[DFT (LDA)] TaW₇ in P4/mmm (remark: doubtful): D(E) averaged from about 0.2 eV below to about 0.2 eV above EF = 0.372 states/eV per atom
[LAK] LaRh₂Zn₂B in P4/mmm: D(E) averaged from about 0.2 eV below to about 0.2 eV above EF = 0.304 states/eV per atom
[PBEsol+SOC] RuRhAl in Cmcm: D(E) averaged from about 0.2 eV below to about 0.2 eV above EF = 1.080 states/eV per atom
[MS0] TiPSe in Immm: D(E) averaged from about 0.2 eV below to about 0.2 eV above EF = 0.159 states/eV per atom
[PBEsol+SOC] FeCo₄Pd in P3m1: D(E) averaged from about 0.2 eV below to about 0.2 eV above EF = 1.099 states/eV per atom, highest spin magnetic moment among all atomic sites = 2.424 Bohr magnetons, highest atom-resolved orbital moment mL in absolute value = 0.097 Bohr magnetons
[WC] MnCo₂Al in Fm3̄m, +1.6% biaxial strain in the (001) plane: D(E) averaged from about 0.2 eV below to about 0.2 eV above EF = 0.575 states/eV per atom, Fermi velocity averaged over the Fermi surface = 1.587 10⁵ m/s, spin polarisation of the electronic states near the Fermi level = 78.63 %, highest spin magnetic moment among all atomic sites = 2.595 Bohr magnetons
[DFT-HSE06] B2 PdCu: D(E) averaged from about 0.2 eV below to about 0.2 eV above EF = 0.207 states/eV per atom, Fermi velocity averaged over the Fermi surface = 9.837 10⁵ m/s
[HSE12s] Fe₂Si in P3̄m1 (remark: doubtful: the cells may be in different spin or electronic states, so their differences needn't come from the stated change): D(E) averaged from about 0.2 eV below to about 0.2 eV above EF = 0.420 states/eV per atom, spin polarisation of the electronic states near the Fermi level = -51.08 %, highest spin magnetic moment among all atomic sites = 3.273 Bohr magnetons
[optB88-vdW] Zr₂CoNi in P2₁/m, +1% biaxial strain in the (001) plane: D(E) averaged from about 0.2 eV below to about 0.2 eV above EF = 0.841 states/eV per atom
[optB88-vdW] Rh2CuAl3 in P3m1: D(E) averaged from about 0.2 eV below to about 0.2 eV above EF = 0.561 states/eV per atom
[DFT-r2SCAN] Sr₂Cu₂Al in Immm: D(E) averaged from about 0.2 eV below to about 0.2 eV above EF = 0.584 states/eV per atom, orientationally averaged unscreened plasma frequency = 4.145 eV, directionally averaged resistivity–mean free path product = 16.77 10⁻¹⁶ Ω m²
[DFT-HSE06] NbRu3B in Pm-3m: D(E) averaged from about 0.2 eV below to about 0.2 eV above EF = 0.208 states/eV per atom, GH = 195.8 GPa, aggregate Young's modulus Y (VRH) = 482.8 GPa, elastic stiffness constant C11 = 640.6 GPa, elastic stiffness constant C12 = 132.1 GPa, elastic stiffness constant C44 = 164.2 GPa
[DFT (LDA)] SrLaCu₂P₂ in P3̄m1, on the lattice of SrLaPt2P2: D(E) averaged from about 0.2 eV below to about 0.2 eV above EF = 0.362 states/eV per atom
[AM05] LaY2Cu in P4mm: D(E) averaged from about 0.2 eV below to about 0.2 eV above EF = 1.521 states/eV per atom
[DFT-HSE06] Au₃Zn₂Al in Cmmm, at 10 GPa: D(E) averaged from about 0.2 eV below to about 0.2 eV above EF = 0.160 states/eV per atom
[AM05] PdPtSi₂ in Pmn2₁: D(E) averaged from about 0.2 eV below to about 0.2 eV above EF = 0.272 states/eV per atom
[DFT-HSE06] ordered Zr₀.₂₅Ti₀.₇₅Si in Cm, +1% uniaxial strain along [100]: D(E) averaged from about 0.2 eV below to about 0.2 eV above EF = 0.241 states/eV per atom, E_strained − E_unstrained = 0.836 meV atom⁻¹, uniaxial tensile stress (negative in compression) = 1.821 GPa
[DFT (LDA)] InGa₂Se₂ in R3m: D(E) averaged from about 0.2 eV below to about 0.2 eV above EF = 0.304 states/eV per atom
[MS-PBEl] Fe₂Co₃Ge in P3̄m1, -2% uniaxial strain along [0001]: D(E) averaged from about 0.2 eV below to about 0.2 eV above EF = 0.398 states/eV per atom, spin polarisation of the electronic states near the Fermi level = -16.56 %, highest spin magnetic moment among all atomic sites = 2.981 Bohr magnetons
[DFT-HSE06] TaNbMo2 in Pm: D(E) averaged from about 0.2 eV below to about 0.2 eV above EF = 0.599 states/eV per atom, Fermi velocity averaged over the Fermi surface = 6.198 10⁵ m/s
[DFT-PBEsol] ScZrRuRh in F4̄3m: D(E) averaged from about 0.2 eV below to about 0.2 eV above EF = 0.360 states/eV per atom, Fermi velocity averaged over the Fermi surface = 4.034 10⁵ m/s
[DFT-HSE06] WAlO₄ in Cmmm, -2% biaxial strain in the (001) plane: D(E) averaged from about 0.2 eV below to about 0.2 eV above EF = 0.059 states/eV per atom, E_strained − E_unstrained = 13.71 meV atom⁻¹, mean in-plane stress σ∥ (positive = tensile) = -11.32 GPa
[TPSS] Fe₂PtPd in P4/mmm, +2.4% biaxial strain in the (001) plane, other dimensions held: D(E) averaged from about 0.2 eV below to about 0.2 eV above EF = 0.740 states/eV per atom, Fermi velocity averaged over the Fermi surface = 4.057 10⁵ m/s, spin polarisation of the electronic states near the Fermi level = -61.50 %, highest spin magnetic moment among all atomic sites = 3.072 Bohr magnetons
[DFT-r2SCAN] MgPt2In in Pmm2: D(E) averaged from about 0.2 eV below to about 0.2 eV above EF = 0.254 states/eV per atom, Fermi velocity averaged over the Fermi surface = 10.97 10⁵ m/s
[DFT-PBEsol] LaAu₂ZnGa₂ in P3̄m1: D(E) averaged from about 0.2 eV below to about 0.2 eV above EF = 0.466 states/eV per atom, GH = 27.63 GPa, aggregate Young's modulus Y (VRH) = 75.70 GPa, elastic stiffness constant C11 = 163.1 GPa, elastic stiffness constant C12 = 91.05 GPa, elastic stiffness constant C13 = 66.47 GPa
[AM05] SnSi₆C in P3m1: D(E) averaged from about 0.2 eV below to about 0.2 eV above EF = 0.167 states/eV per atom
[N12-SX] TiTaWAg in P4mm: D(E) averaged from about 0.2 eV below to about 0.2 eV above EF = 0.701 states/eV per atom, Fermi velocity averaged over the Fermi surface = 4.584 10⁵ m/s
[SOGGA] MgTi2Cu3 in P4/mmm, on the lattice of MgTi2Pd3: D(E) averaged from about 0.2 eV below to about 0.2 eV above EF = 1.038 states/eV per atom, spin polarisation of the electronic states near the Fermi level = 5.56 %, highest spin magnetic moment among all atomic sites = 0.385 Bohr magnetons
[SCAN+rVV10] NbMoS₃Se in P3m1, +0.75% uniaxial strain along [11-20]: D(E) averaged from about 0.2 eV below to about 0.2 eV above EF = 0.477 states/eV per atom, E_strained − E_unstrained = 0.518 meV atom⁻¹, uniaxial tensile stress (negative in compression) = 1.232 GPa
[DFT-HSE06] Au₃B₂ in R3̄c: D(E) averaged from about 0.2 eV below to about 0.2 eV above EF = 0.220 states/eV per atom
[BEEF-vdW] NiSn in P6₃/mmc, on the lattice of IrSn: D(E) averaged from about 0.2 eV below to about 0.2 eV above EF = 0.726 states/eV per atom, highest spin magnetic moment among all atomic sites = 0.000 Bohr magnetons
[DFT-r2SCAN] Ba2ZnSi in R3m: D(E) averaged from about 0.2 eV below to about 0.2 eV above EF = 0.639 states/eV per atom, Fermi velocity averaged over the Fermi surface = 2.497 10⁵ m/s, orientationally averaged unscreened plasma frequency = 1.905 eV, basal-plane Drude plasma energy ħω_p = 1.923 eV, Drude plasma frequency for light polarized along c = 1.869 eV, directionally averaged resistivity–mean free path product = 40.77 10⁻¹⁶ Ω m²